Relaxed structures from a DFT study of an O vacancy near the interface of amorphous La2O3 on amorphous SiO2

They can include metastable forms and reference structures, such as a clean host or a free molecule. Learned potentials proposed many of the starting structures, and made any amorphous part.

A periodic cell (La36O123Si35, charge +1, net moment 1 μB), relaxed in r2SCAN:
194
Lattice="11 0 0 0 11 0 0 0 26.0342" pbc="T T T"
Si 1.316 3.862 0.085
La 4.865 10.422 0.053
O 5.657 8.071 0.241
O 0.89 8.169 0.306
La 1.297 0.822 0.479
O 7.372 10.795 0.562
O 9.934 0.396 0.813
La 8.67 2.96 0.773
O 2.692 3.33 0.84
O 0.071 3.263 0.932
La 10.285 6.427 0.896
O 2.975 10.382 1.081
La 2.765 7.028 1.366
O 6.064 3.261 1.554
O 8.743 4.971 2.178
O 5.356 10.551 2.432
La 7.221 8.973 2.46
O 0.856 6.082 2.587
O 9.501 8.324 2.601
La 6.451 5.293 2.83
O 1.264 0.883 2.929
O 8.569 2.017 2.852
O 4.09 5.744 2.904
La 10.021 0.018 3.291
La 2.732 3.828 3.308
O 2.648 8.273 3.394
La 6.321 1.513 3.451
La 3.119 10.589 3.466
O 6.387 7.479 4.036
O 4.033 2.189 4.105
La 9.67 3.9 4.167
La 0.196 7.575 4.223
O 7.866 10.286 4.352
O 6.955 3.989 4.58
O 1.014 3.64 4.857
La 4.001 7.16 4.949
O 10.111 1.662 5.034
O 0.278 9.846 4.973
O 3.597 4.934 5.594
O 10.019 5.761 5.62
O 6.222 1.35 5.821
La 1.239 1.492 5.76
O 3.017 10.64 5.934
O 1.812 7.36 6.129
La 7.415 8.534 6.067
La 5.316 3.47 6.212
La 8.435 1.012 6.446
La 1.447 5.099 6.751
O 5.256 8.173 6.848
La 1.322 9.448 7.077
O 8.707 3.069 7.617
O 7.4 10.304 7.646
La 4.877 10.62 7.609
O 1.522 2.756 7.715
O 10.556 0.215 7.774
La 8.814 5.59 7.756
O 8.867 7.913 7.798
O 6.271 4.956 8.064
O 5.012 2.034 8.342
O 10.921 5.194 8.586
O 2.787 10.168 8.658
O 2.917 5.371 8.844
La 4.844 6.793 8.973
La 10.562 2.746 9.161
La 9.293 9.819 9.155
La 7.005 2.975 9.307
La 3.151 2.925 9.411
O 5.188 9.157 9.746
O 8.837 1.371 10.116
O 8.58 4.544 10.147
La 1.181 6.085 10.395
O 0.124 8.553 10.504
O 1.122 3.671 10.744
La 2.887 9.873 10.845
O 2.623 1.267 11.03
O 3.222 7.346 11.005
O 6.148 6.575 11.108
O 8.513 9.822 11.457
O 4.17 3.848 11.59
La 6.375 8.877 11.597
O 6.59 2.594 11.682
La 8.016 5.32 12.122
La 8.487 1.144 12.287
O 4.936 10.636 12.332
Si 5.378 3.26 12.519
La 1.962 2.675 12.607
O 10.55 6.218 12.623
La 10.3 8.748 12.63
La 4.25 6.193 12.697
O 10.946 1.503 13.019
O 1.986 5.295 12.982
O 1.582 9.699 13.046
O 8.799 3.404 13.419
O 5.931 4.527 13.361
O 8.188 7.557 13.445
O 4.644 2.108 13.458
Si 4.808 0.488 13.67
Si 0.605 5.666 13.708
O 5.641 7.819 13.899
O 9.551 10.661 14.083
Si 10.642 0.775 14.45
O 3.455 0.099 14.47
O 6.199 0.295 14.548
O 0.109 4.292 14.461
Si 2.099 10.203 14.474
Si 7.081 7.795 14.585
Si 9.726 3.465 14.702
O 0.813 6.837 14.88
O 0.98 0.176 15.168
O 3.362 6.356 15.304
O 10.046 2.028 15.372
O 2.417 8.897 15.393
O 7.373 9.102 15.505
O 7.23 6.542 15.733
Si 2.102 7.367 15.715
O 8.909 4.384 15.856
Si 6.729 10.529 15.887
Si 4.062 5.366 16.437
Si 7.901 5.376 16.499
O 7.827 0.426 16.677
O 2.959 4.25 16.864
O 5.452 10.316 16.855
O 2.026 7.262 17.335
O 4.435 6.316 17.707
O 0.922 2.825 17.774
Si 8.252 1.165 18.04
O 7.584 2.657 18.109
O 7.705 5.23 18.058
O 9.854 1.31 18.212
Si 2.33 3.505 18.166
Si 3.33 7.369 18.324
O 3.928 8.847 18.377
Si 5.159 9.877 18.377
O 3.395 2.385 18.625
Si 10.742 2.511 18.836
O 9.766 3.813 19.006
Si 8.159 3.905 18.968
O 6.505 9.177 19.001
O 4.761 0.19 19.233
O 1.939 4.553 19.343
O 7.728 0.415 19.359
Si 3.726 1.291 19.778
O 2.942 6.907 19.795
Si 7.541 9.95 19.994
O 9.004 9.272 20.194
O 2.384 0.528 20.254
O 0.358 2.177 20.294
O 7.537 4.023 20.43
Si 2.509 5.525 20.507
O 4.376 2.129 21.007
Si 1.086 0.978 21.126
O 3.815 4.773 21.075
O 0.272 8.197 21.167
O 0.01 10.791 21.188
Si 10.205 9.406 21.307
O 6.761 10.109 21.387
O 1.465 5.944 21.678
Si 4.35 3.491 21.88
Si 7.398 3.78 22.03
Si 1.292 7.487 22.218
O 2.814 8.101 22.21
O 5.826 3.825 22.408
O 7.979 2.328 22.473
O 1.633 1.476 22.557
O 9.478 9.371 22.735
O 8.112 4.975 22.815
Si 6.252 10.07 22.89
O 4.697 9.683 23.087
O 3.445 3.303 23.206
Si 3.821 8.354 23.435
O 6.342 0.53 23.577
O 0.771 7.759 23.72
O 7.117 9.006 23.742
Si 2.428 2.147 23.806
O 4.864 7.177 23.785
Si 7.532 1.616 23.88
Si 8.699 8.675 23.942
O 8.935 7.099 24.02
Si 8.261 5.642 24.286
O 8.777 0.815 24.552
O 1.315 2.928 24.71
O 0.919 10.325 24.727
O 3.358 1.299 24.818
O 2.988 8.64 24.808
O 6.969 2.685 24.916
Si 1.286 8.806 24.925
O 6.803 5.906 24.987
O 9.173 4.863 25.314
Si 5.466 6.803 25.278
O 9.149 9.277 25.37
La 4.843 3.484 25.721
O 1.317 5.438 25.922
Si 8.809 10.803 25.872
O 4.462 5.758 25.983

A periodic cell (La36O123Si35, charge -1, net moment 1 μB), relaxed in r2SCAN:
194
Lattice="11 0 0 0 11 0 0 0 26.0342" pbc="T T T"
Si 1.38 3.828 0.087
La 4.906 10.409 0.073
O 0.985 8.11 0.232
O 5.702 8.066 0.26
La 1.329 0.783 0.445
O 7.417 10.754 0.575
La 8.72 2.946 0.803
O 9.984 0.342 0.851
O 0.129 3.199 0.898
O 2.744 3.279 0.854
La 10.334 6.417 0.916
O 3.01 10.374 1.082
La 2.822 7.002 1.397
O 6.121 3.239 1.545
O 8.795 4.931 2.216
O 5.378 10.545 2.441
La 7.241 8.951 2.498
O 0.913 6.085 2.599
O 9.518 8.239 2.559
La 6.464 5.282 2.812
O 1.282 0.867 2.899
O 8.604 2.001 2.87
O 4.097 5.672 2.923
La 10.055 0.013 3.332
La 2.686 3.775 3.361
O 2.74 8.263 3.405
La 6.351 1.496 3.473
La 3.109 10.601 3.51
O 6.384 7.45 4.049
O 4.067 2.168 4.087
La 0.174 7.524 4.245
La 9.595 3.857 4.277
O 7.884 10.235 4.364
O 6.956 4.005 4.568
O 0.968 3.591 4.934
O 0.313 9.781 4.932
La 4 7.102 4.982
O 10.076 1.6 5.091
O 3.539 4.864 5.599
O 9.989 5.77 5.647
O 6.297 1.393 5.811
La 1.173 1.47 5.946
O 2.955 10.695 5.99
O 1.8 7.307 6.105
La 7.38 8.546 6.119
La 5.296 3.453 6.219
La 8.449 1.001 6.58
La 1.41 5.083 6.822
O 5.21 8.19 6.859
La 1.284 9.373 7.102
O 8.727 3.118 7.595
O 10.56 0.082 7.725
O 7.328 10.279 7.685
La 4.816 10.567 7.716
La 8.77 5.605 7.795
O 8.871 7.93 7.817
O 1.4 2.78 7.851
O 6.251 4.95 8.047
O 4.925 2.043 8.311
O 10.876 5.282 8.647
O 2.738 10.014 8.687
O 2.887 5.404 8.855
La 4.803 6.813 9.097
La 9.288 9.791 9.236
La 6.944 2.981 9.281
La 10.477 2.896 9.388
La 3.103 2.969 9.493
O 5.124 9.158 9.806
O 8.704 1.347 10.032
O 8.576 4.466 10.162
La 1.145 6.174 10.469
O 0.141 8.654 10.54
O 1.112 3.79 10.811
La 2.812 9.866 10.927
O 2.522 1.281 11.017
O 6.233 6.615 11.003
O 3.173 7.318 11.156
O 8.462 9.82 11.5
O 6.346 2.535 11.573
O 3.956 3.845 11.707
La 6.329 8.838 11.702
La 7.94 5.394 12.139
La 8.301 1.147 12.239
O 4.86 10.63 12.392
Si 5.244 3.254 12.52
O 10.618 6.315 12.513
La 1.888 2.679 12.687
La 10.3 8.802 12.746
O 10.681 1.732 12.754
La 4.044 6.216 13.059
O 1.56 9.872 13.084
O 8.531 3.386 13.291
O 5.868 4.528 13.283
O 4.57 2.086 13.515
O 1.76 5.097 13.452
O 8.285 7.539 13.487
Si 4.775 0.466 13.747
Si 0.354 5.774 13.866
O 5.775 7.734 13.857
O 9.638 10.791 14.047
Si 10.563 1.077 14.251
O 6.219 0.309 14.547
Si 1.971 10.462 14.519
O 3.514 10.978 14.643
Si 9.212 3.597 14.724
O 10.362 4.747 14.654
Si 7.17 7.72 14.655
O 1.1 0.842 14.778
O 3.15 7.422 14.771
O 0.539 7.09 14.866
O 9.901 2.214 15.231
O 7.427 9.126 15.454
Si 1.86 7.777 15.596
O 1.582 9.392 15.668
O 8.061 4.031 15.785
O 7.29 6.551 15.791
Si 6.821 10.549 15.869
Si 4.651 5.121 16.417
Si 7.095 5.113 16.509
O 7.952 0.464 16.583
O 3.453 4.083 16.913
O 5.61 10.38 16.925
O 2.035 7.328 17.173
O 4.527 6.412 17.42
O 1.094 2.877 17.637
Si 8.401 1.14 17.972
O 10.008 1.332 18.07
Si 2.559 3.413 18.084
O 7.64 5.163 18.07
Si 3.383 7.361 18.067
O 7.673 2.566 18.219
O 3.992 8.841 18.243
Si 5.251 9.816 18.388
O 3.446 2.16 18.583
Si 10.883 2.556 18.677
O 9.883 3.831 18.851
Si 8.257 3.921 18.904
O 6.565 9.076 19.046
O 7.95 0.255 19.235
O 4.857 0.064 19.35
O 2.167 4.439 19.283
O 3.08 6.848 19.568
Si 3.794 1.175 19.805
Si 7.663 9.861 19.956
O 0.497 2.169 20.14
O 9.1 9.147 20.223
O 2.459 0.423 20.326
O 7.788 4 20.449
Si 2.684 5.515 20.368
O 4.411 2.115 20.981
O 3.974 4.809 21.047
Si 1.131 0.993 21.07
O 0.454 8.26 21.117
O 0.006 10.844 21.162
Si 10.315 9.395 21.292
O 6.933 10.159 21.364
O 1.611 5.955 21.518
Si 4.447 3.489 21.833
Si 7.529 3.758 22.011
Si 1.458 7.472 22.12
O 2.992 8.053 22.136
O 5.942 3.759 22.344
O 1.642 1.546 22.507
O 8.108 2.321 22.52
O 9.643 9.316 22.75
Si 6.388 10.059 22.85
O 8.168 4.967 22.851
O 4.836 9.652 23.021
O 3.531 3.312 23.163
Si 3.954 8.337 23.389
O 6.449 0.501 23.578
O 0.941 7.7 23.636
O 7.241 8.97 23.685
Si 2.487 2.168 23.752
O 4.973 7.156 23.795
Si 7.613 1.608 23.902
Si 8.815 8.647 23.936
O 9.053 7.071 24.055
Si 8.342 5.628 24.313
O 8.85 0.814 24.604
O 1.398 2.951 24.682
O 3.099 8.66 24.743
O 0.982 10.272 24.683
O 3.4 1.291 24.76
O 7.012 2.661 24.933
Si 1.391 8.759 24.858
O 6.904 5.928 25.04
O 9.243 4.834 25.34
Si 5.543 6.793 25.3
O 9.213 9.261 25.372
La 4.879 3.449 25.733
Si 8.859 10.772 25.899
O 1.385 5.406 25.963
O 4.545 5.738 25.999

A periodic cell (La36O123Si35, charge +2), relaxed in r2SCAN:
194
Lattice="11 0 0 0 11 0 0 0 26.0342" pbc="T T T"
Si 1.31 3.86 0.092
La 4.867 10.421 0.058
O 5.648 8.071 0.221
O 0.886 8.168 0.287
La 1.296 0.813 0.49
O 7.373 10.787 0.558
O 9.934 0.391 0.81
La 8.668 2.96 0.775
O 2.689 3.328 0.843
O 0.067 3.262 0.942
La 10.284 6.427 0.891
O 2.97 10.36 1.08
La 2.764 7.039 1.358
O 6.067 3.267 1.567
O 8.743 4.975 2.175
O 5.356 10.555 2.429
La 7.225 8.974 2.463
O 0.856 6.088 2.582
O 9.504 8.338 2.606
O 1.266 0.874 2.934
O 8.568 2.014 2.853
La 6.463 5.296 2.851
O 4.101 5.761 2.894
La 10.018 0.016 3.289
La 2.747 3.846 3.301
O 2.637 8.274 3.395
La 6.32 1.516 3.456
La 3.126 10.582 3.462
O 6.399 7.485 4.047
O 4.03 2.202 4.118
La 9.688 3.902 4.152
La 0.2 7.58 4.219
O 7.865 10.29 4.357
O 6.96 3.977 4.594
O 1.025 3.651 4.842
La 4.006 7.172 4.943
O 10.121 1.672 5.032
O 0.267 9.852 4.985
O 3.605 4.95 5.591
O 10.022 5.759 5.619
La 1.256 1.498 5.729
O 6.207 1.339 5.832
O 3.02 10.633 5.932
O 1.816 7.368 6.14
La 7.431 8.538 6.07
La 5.308 3.465 6.211
La 8.431 1.02 6.429
La 1.448 5.101 6.736
O 5.268 8.172 6.848
La 1.32 9.458 7.071
O 8.7 3.062 7.632
La 4.881 10.622 7.605
O 1.528 2.751 7.699
La 8.813 5.588 7.745
O 7.415 10.313 7.65
O 10.54 0.242 7.799
O 8.88 7.917 7.821
O 6.272 4.96 8.066
O 5.01 2.034 8.352
O 10.918 5.188 8.575
O 2.791 10.171 8.66
O 2.92 5.347 8.842
La 4.847 6.793 8.931
La 10.56 2.721 9.136
La 9.281 9.846 9.159
La 6.999 2.977 9.312
La 3.138 2.9 9.398
O 5.199 9.146 9.73
O 8.835 1.372 10.136
O 8.57 4.546 10.155
La 1.184 6.073 10.358
O 0.198 8.65 10.564
O 1.115 3.682 10.741
La 2.804 9.84 10.838
O 2.562 1.244 11.037
O 3.216 7.341 10.97
O 6.139 6.565 11.107
O 8.502 9.828 11.486
O 4.159 3.811 11.601
La 6.347 8.888 11.578
O 6.58 2.57 11.704
La 8 5.315 12.117
La 8.487 1.153 12.297
O 4.867 10.598 12.344
Si 5.364 3.228 12.541
La 1.947 2.675 12.585
La 4.27 6.167 12.621
O 10.515 6.226 12.592
La 10.284 8.77 12.645
O 10.921 1.524 13.034
O 1.973 5.334 12.967
O 1.622 9.62 13.181
O 5.902 4.497 13.388
O 4.62 2.069 13.474
O 8.784 3.426 13.456
O 8.176 7.535 13.469
Si 4.809 0.453 13.68
Si 0.574 5.67 13.654
O 5.611 7.803 13.911
O 9.585 10.663 14.146
O 6.244 0.272 14.501
Si 10.644 0.814 14.476
O 0.116 4.321 14.46
O 3.524 0.029 14.578
Si 7.054 7.775 14.587
Si 2.108 10.247 14.56
Si 9.729 3.494 14.719
O 0.766 6.879 14.845
O 1.024 0.289 15.184
O 3.325 6.38 15.198
O 10.055 2.067 15.403
O 7.362 9.074 15.522
Si 2.061 7.433 15.593
O 2.299 8.982 15.632
O 7.177 6.517 15.75
O 8.966 4.443 15.887
Si 6.776 10.536 15.853
Si 7.933 5.409 16.523
O 7.878 0.433 16.637
Si 3.434 5.673 16.65
O 2.949 4.186 16.829
O 5.499 10.387 16.847
O 2.268 6.916 17.243
O 4.534 6.244 17.683
O 0.909 2.812 17.793
Si 8.259 1.164 18.017
O 7.604 2.663 18.081
O 7.713 5.24 18.075
Si 2.316 3.463 18.188
O 9.856 1.291 18.253
O 3.966 8.86 18.277
Si 5.205 9.923 18.349
Si 3.532 7.364 18.401
O 3.397 2.383 18.655
Si 10.73 2.502 18.867
O 9.767 3.811 19.02
Si 8.157 3.901 18.972
O 6.495 9.161 19
O 4.74 0.177 19.237
O 7.681 0.405 19.309
O 1.978 4.631 19.263
Si 3.718 1.274 19.809
O 3.057 6.906 19.819
Si 7.54 9.953 19.987
O 9.008 9.29 20.171
O 2.37 0.515 20.259
O 0.388 2.204 20.312
O 7.523 4.002 20.425
Si 2.528 5.518 20.512
O 4.38 2.098 21.032
Si 1.083 0.981 21.148
O 3.798 4.72 21.062
O 0.283 8.226 21.137
O 10.985 10.817 21.186
Si 10.198 9.419 21.3
O 6.763 10.12 21.375
O 1.457 5.97 21.626
Si 4.353 3.463 21.905
Si 7.399 3.772 22.033
Si 1.287 7.51 22.203
O 2.815 8.102 22.186
O 5.825 3.825 22.407
O 7.977 2.319 22.47
O 1.646 1.469 22.568
O 9.469 9.36 22.719
O 8.115 4.971 22.805
Si 6.25 10.075 22.882
O 4.693 9.686 23.052
O 3.441 3.298 23.221
Si 3.82 8.361 23.42
O 6.336 0.532 23.569
O 0.763 7.769 23.698
O 7.112 9.007 23.727
Si 2.428 2.139 23.829
O 4.859 7.181 23.762
Si 7.53 1.612 23.882
Si 8.691 8.67 23.936
O 8.926 7.096 24.007
Si 8.254 5.639 24.28
O 8.775 0.807 24.546
O 1.308 2.919 24.719
O 0.913 10.333 24.713
O 3.362 1.292 24.832
O 2.981 8.647 24.784
O 6.966 2.684 24.913
Si 1.281 8.816 24.913
O 6.79 5.901 24.968
O 9.165 4.863 25.31
Si 5.455 6.803 25.261
O 9.148 9.273 25.359
La 4.845 3.49 25.741
O 1.31 5.434 25.919
Si 8.81 10.797 25.869
O 4.443 5.762 25.958

A periodic cell (La36O123Si35, charge -2), relaxed in r2SCAN:
194
Lattice="11 0 0 0 11 0 0 0 26.0342" pbc="T T T"
Si 1.388 3.82 0.098
La 4.912 10.403 0.072
O 0.995 8.098 0.22
O 5.694 8.052 0.268
La 1.333 0.771 0.44
O 7.42 10.74 0.571
La 8.729 2.936 0.821
O 9.985 0.335 0.856
O 0.138 3.183 0.906
O 2.753 3.271 0.861
La 10.338 6.413 0.927
O 3.017 10.364 1.075
La 2.827 7.006 1.407
O 6.122 3.242 1.541
O 8.811 4.92 2.233
O 5.382 10.547 2.436
La 7.241 8.952 2.507
O 0.921 6.096 2.607
O 9.515 8.223 2.557
La 6.47 5.29 2.801
O 1.277 0.844 2.883
O 8.604 1.994 2.883
O 4.102 5.669 2.922
La 10.06 0.006 3.343
La 2.688 3.774 3.377
O 2.766 8.266 3.408
La 6.35 1.503 3.48
La 3.113 10.606 3.516
O 6.384 7.448 4.049
O 4.053 2.141 4.078
La 9.578 3.85 4.318
La 0.163 7.509 4.266
O 7.884 10.224 4.365
O 6.946 4.02 4.552
O 0.966 3.588 4.947
O 0.304 9.76 4.936
La 4.007 7.1 4.991
O 10.083 1.586 5.098
O 3.543 4.855 5.59
O 9.98 5.774 5.656
O 6.339 1.43 5.8
La 1.177 1.466 5.974
O 2.945 10.689 5.992
O 1.805 7.298 6.103
La 7.387 8.547 6.129
La 5.314 3.473 6.236
La 8.469 1.004 6.609
La 1.427 5.078 6.847
O 5.212 8.193 6.864
La 1.284 9.36 7.118
O 8.765 3.139 7.568
O 10.584 0.08 7.718
O 7.326 10.277 7.681
La 4.818 10.554 7.749
La 8.79 5.622 7.833
O 8.913 7.95 7.796
O 1.408 2.78 7.863
O 6.279 4.942 8.029
O 4.94 2.043 8.296
O 10.9 5.304 8.665
O 2.734 10.017 8.695
O 2.913 5.387 8.843
La 4.814 6.836 9.136
La 6.964 2.981 9.27
La 9.305 9.793 9.252
La 10.494 2.911 9.418
La 3.122 2.957 9.508
O 5.131 9.191 9.812
O 8.711 1.343 9.998
O 8.602 4.436 10.164
La 1.199 6.174 10.505
O 0.148 8.69 10.537
O 1.136 3.796 10.81
O 6.371 6.678 10.912
La 2.814 9.858 10.949
O 2.529 1.289 11.026
O 3.208 7.32 11.11
O 6.314 2.481 11.523
O 8.46 9.843 11.497
O 3.948 3.839 11.706
La 6.336 8.842 11.736
La 7.982 5.428 12.149
La 8.296 1.169 12.226
O 4.843 10.627 12.411
Si 5.258 3.251 12.487
O 10.582 6.348 12.477
O 10.674 1.783 12.72
La 1.907 2.699 12.704
La 10.294 8.836 12.756
O 1.524 9.952 13.059
O 5.928 4.539 13.169
La 4.038 6.197 13.193
O 8.502 3.385 13.292
O 1.716 5.145 13.403
O 4.597 2.096 13.51
O 8.29 7.582 13.493
Si 4.763 0.474 13.76
Si 0.312 5.812 13.839
O 5.793 7.708 13.862
O 9.635 10.843 14.02
Si 10.557 1.133 14.221
Si 1.938 10.517 14.505
O 3.486 0.011 14.649
O 6.194 0.292 14.572
O 10.315 4.786 14.612
O 3.051 7.7 14.573
O 1.099 0.921 14.741
Si 9.176 3.621 14.732
Si 7.181 7.697 14.685
O 0.497 7.134 14.829
O 9.907 2.251 15.218
Si 1.814 7.874 15.526
O 7.41 9.116 15.48
O 1.458 9.476 15.651
O 8.06 4.022 15.815
O 7.324 6.517 15.781
Si 6.799 10.536 15.895
Si 4.533 5.148 16.192
Si 6.993 5.072 16.516
O 7.933 0.463 16.588
O 3.456 4.094 17.007
O 5.598 10.364 16.963
O 2.056 7.374 17.067
O 4.533 6.433 17.318
O 1.075 2.886 17.653
Si 8.39 1.138 17.976
Si 3.396 7.33 17.988
O 9.996 1.331 18.058
Si 2.567 3.37 18.1
O 7.626 5.16 18.077
O 7.656 2.55 18.253
O 3.977 8.815 18.285
Si 5.237 9.784 18.421
O 3.39 2.041 18.536
Si 10.868 2.551 18.683
O 9.865 3.818 18.879
Si 8.235 3.927 18.902
O 6.56 9.05 19.073
O 7.961 0.227 19.231
O 4.856 0.024 19.403
O 2.188 4.291 19.402
O 3.006 6.773 19.464
Si 3.776 1.144 19.803
Si 7.671 9.84 19.957
O 0.468 2.127 20.145
O 9.106 9.119 20.224
O 2.459 0.394 20.379
Si 2.697 5.481 20.353
O 7.775 3.998 20.461
O 4.382 2.151 20.935
Si 1.117 0.975 21.084
O 4.024 4.869 21.07
O 0.463 8.24 21.11
O 0 10.819 21.19
Si 10.318 9.366 21.294
O 6.969 10.152 21.379
O 1.633 5.94 21.514
Si 4.443 3.505 21.815
Si 7.522 3.747 22.015
Si 1.476 7.454 22.105
O 3.01 8.042 22.118
O 5.937 3.717 22.365
O 1.613 1.543 22.524
O 8.118 2.317 22.533
O 9.646 9.271 22.752
O 8.149 4.957 22.869
Si 6.401 10.054 22.853
O 4.848 9.645 23.009
O 3.512 3.317 23.137
Si 3.966 8.33 23.374
O 6.453 0.495 23.585
O 0.961 7.686 23.623
Si 2.482 2.175 23.744
O 7.244 8.967 23.705
O 4.986 7.153 23.792
Si 7.62 1.599 23.908
Si 8.816 8.63 23.948
O 9.043 7.054 24.085
Si 8.332 5.609 24.331
O 8.857 0.798 24.602
O 3.405 1.3 24.75
O 1.403 2.955 24.689
O 3.11 8.657 24.727
O 0.987 10.259 24.677
Si 1.401 8.747 24.846
O 7.022 2.645 24.951
O 6.894 5.906 25.064
Si 5.534 6.783 25.303
O 9.239 4.819 25.356
O 9.226 9.251 25.378
La 4.883 3.443 25.726
Si 8.864 10.761 25.901
O 1.385 5.398 25.98
O 4.523 5.732 25.986

A periodic cell (La36O123Si35, charge +1, net moment 1 μB), relaxed in r2SCAN:
194
Lattice="11 0 0 0 11 0 0 0 26.0342" pbc="T T T"
Si 1.325 3.869 0.082
La 4.871 10.43 0.065
O 5.668 8.078 0.235
O 0.898 8.176 0.303
La 1.301 0.829 0.489
O 7.377 10.8 0.56
O 9.939 0.403 0.812
La 8.675 2.968 0.773
O 2.699 3.334 0.84
O 0.079 3.266 0.923
La 10.289 6.432 0.896
O 2.977 10.384 1.088
La 2.772 7.035 1.371
O 6.078 3.271 1.554
O 8.751 4.977 2.178
O 5.359 10.558 2.432
La 7.226 8.978 2.467
O 0.864 6.092 2.583
O 9.502 8.322 2.594
O 8.572 2.023 2.849
La 6.457 5.305 2.832
O 1.264 0.887 2.932
O 4.094 5.747 2.903
La 10.02 0.025 3.293
La 2.728 3.833 3.314
O 2.658 8.28 3.398
La 6.324 1.524 3.453
La 3.122 10.599 3.477
O 6.39 7.486 4.041
O 4.031 2.187 4.092
La 9.659 3.905 4.178
La 0.194 7.577 4.224
O 7.87 10.287 4.356
O 6.956 4 4.577
O 1.005 3.647 4.858
O 10.102 1.665 5.036
La 4.002 7.162 4.952
O 0.273 9.846 4.968
O 3.589 4.934 5.59
O 10.008 5.774 5.621
O 6.231 1.37 5.813
La 1.228 1.495 5.767
O 3.002 10.654 5.949
O 1.81 7.362 6.128
La 7.419 8.544 6.077
La 5.316 3.478 6.218
La 8.429 1.02 6.456
La 1.439 5.103 6.754
O 5.255 8.184 6.847
La 1.309 9.447 7.079
O 8.698 3.082 7.617
La 4.865 10.605 7.643
O 1.501 2.762 7.715
O 7.393 10.31 7.653
O 10.554 0.222 7.772
La 8.8 5.601 7.763
O 8.877 7.927 7.813
O 6.267 4.965 8.053
O 5.001 2.038 8.338
O 10.908 5.21 8.589
O 2.778 10.126 8.669
O 2.906 5.361 8.841
La 4.834 6.807 8.969
La 10.545 2.757 9.167
La 9.288 9.842 9.171
La 6.993 2.981 9.314
La 3.131 2.909 9.407
O 5.181 9.149 9.75
O 8.827 1.373 10.104
O 8.558 4.545 10.154
La 1.176 6.088 10.391
O 0.175 8.633 10.553
O 1.107 3.689 10.745
La 2.808 9.84 10.865
O 2.562 1.247 11.019
O 3.203 7.331 10.992
O 6.125 6.569 11.091
O 8.501 9.833 11.462
O 4.147 3.808 11.569
La 6.354 8.882 11.624
O 6.532 2.489 11.666
La 8.012 5.332 12.145
La 8.485 1.152 12.289
O 4.847 10.591 12.368
Si 5.348 3.204 12.499
La 1.93 2.67 12.597
La 4.274 6.155 12.648
O 10.54 6.236 12.607
La 10.262 8.764 12.661
O 10.953 1.456 12.994
O 1.971 5.291 13.008
O 1.62 9.604 13.183
O 5.926 4.476 13.311
O 8.822 3.393 13.353
O 8.142 7.574 13.387
O 4.579 2.08 13.454
Si 4.785 0.467 13.692
Si 0.568 5.65 13.692
O 5.615 7.797 13.869
O 9.559 10.658 14.115
O 6.212 0.321 14.52
Si 10.627 0.802 14.454
O 0.052 4.32 14.479
O 3.488 0.055 14.581
Si 7.06 7.743 14.586
Si 2.092 10.234 14.568
Si 9.633 3.511 14.725
O 0.805 6.863 14.861
O 0.984 0.251 15.192
O 3.38 6.385 15.216
O 10.016 2.054 15.343
O 7.355 9.107 15.442
Si 2.094 7.415 15.615
O 2.317 8.97 15.632
O 7.221 6.547 15.696
O 8.786 4.383 15.805
Si 6.77 10.54 15.844
Si 7.439 5.102 16.379
O 7.868 0.421 16.648
Si 3.532 5.673 16.665
O 5.495 10.355 16.84
O 2.99 4.206 16.852
O 2.308 6.914 17.253
O 4.572 6.277 17.737
O 0.924 2.828 17.777
Si 8.27 1.164 18.021
O 7.685 5.222 18.009
O 7.602 2.637 18.116
O 9.875 1.29 18.224
Si 2.325 3.475 18.188
O 3.953 8.881 18.318
Si 3.533 7.376 18.421
Si 5.213 9.92 18.352
O 3.399 2.384 18.653
Si 10.726 2.518 18.838
Si 8.151 3.955 18.908
O 9.769 3.815 18.998
O 6.497 9.155 19.007
O 4.767 0.192 19.23
O 7.728 0.38 19.318
O 1.988 4.624 19.285
Si 3.735 1.28 19.8
O 3.04 6.918 19.836
Si 7.556 9.933 19.985
O 9.019 9.262 20.192
O 2.393 0.512 20.261
O 0.399 2.2 20.282
O 7.565 4.027 20.407
Si 2.535 5.521 20.522
O 4.392 2.107 21.025
Si 1.093 0.989 21.126
O 3.815 4.737 21.076
O 0.301 8.225 21.158
O 0.003 10.815 21.181
Si 10.214 9.419 21.305
O 6.774 10.104 21.375
O 1.475 5.967 21.654
Si 4.381 3.471 21.895
Si 7.431 3.79 21.996
Si 1.304 7.509 22.219
O 2.83 8.108 22.207
O 5.855 3.828 22.39
O 8.005 2.34 22.469
O 1.652 1.486 22.552
O 9.495 9.373 22.734
O 8.129 4.985 22.803
Si 6.268 10.08 22.881
O 4.711 9.693 23.073
O 3.474 3.295 23.218
Si 3.836 8.368 23.436
O 6.357 0.544 23.555
O 0.783 7.767 23.718
O 7.129 9.016 23.735
Si 2.443 2.145 23.813
O 4.872 7.186 23.781
Si 7.545 1.63 23.871
Si 8.709 8.681 23.942
O 8.944 7.106 24.019
Si 8.269 5.645 24.276
O 8.784 0.822 24.55
O 1.33 2.936 24.705
O 0.925 10.336 24.721
O 3.365 1.292 24.824
O 2.998 8.656 24.803
O 6.974 2.691 24.911
Si 1.295 8.819 24.927
O 6.81 5.911 24.976
O 9.179 4.869 25.309
Si 5.476 6.809 25.275
O 9.158 9.286 25.367
La 4.854 3.492 25.731
O 1.326 5.444 25.918
Si 8.814 10.811 25.871
O 4.471 5.767 25.98
